DFT results

inverse perovskite Ti$_3$InC by PBEsol → bulk resistivity at room temperature 39.9 μΩ-cm
Li$_2$PdH$_2$ [No. 139] by r2SCAN → bulk resistivity at room temperature 10.8 μΩ-cm
Ti$_2$SnC MAX phase by PBEsol → bulk resistivity at room temperature 13.3 μΩ-cm
ScTi$_2$B$_4$C [No. 166] by r2SCAN → bulk resistivity at room temperature 9.8 μΩ-cm
LaNi$_2$Ge [No. 166] by r2SCAN → bulk resistivity at room temperature 19.2 μΩ-cm
BaPtC$_3$ [No. 191] by PBEsol → bulk resistivity at room temperature 7.0 μΩ-cm
beta-ZrSi [Cmcm] by r2SCAN → bulk resistivity at room temperature 13.4 μΩ-cm; vs experimental value: ZrSi (B27, Pnma): resistivity 49.4 μΩ cm
ScSn2 [I41/amd] by r2SCAN → bulk resistivity at room temperature 30.8 μΩ-cm
ScNbB$_4$ [No. 191] by PBEsol → bulk resistivity at room temperature 8.0 μΩ-cm
BaPd$_2$P$_2$ [No. 123] by r2SCAN → bulk resistivity at room temperature 17.5 μΩ-cm
AlB2-type BaGa$_2$ [No. 191] by r2SCAN → bulk resistivity at room temperature 84.5 μΩ-cm
Ti$_3$InC$_2$ [No. 160] by PBEsol → bulk resistivity at room temperature 13.5 μΩ-cm
LiTa$_2$S$_4$ [No. 164] by PBEsol → bulk resistivity at room temperature 68.0 μΩ-cm
ThSb$_2$ [No. 129] by PBEsol → bulk resistivity at room temperature 18.6 μΩ-cm
LaRuSi [No. 129] by r2SCAN → bulk resistivity at room temperature 53.6 μΩ-cm
YCo$_2$Si$_2$ [No. 139] by r2SCAN → bulk resistivity at room temperature 12.1 μΩ-cm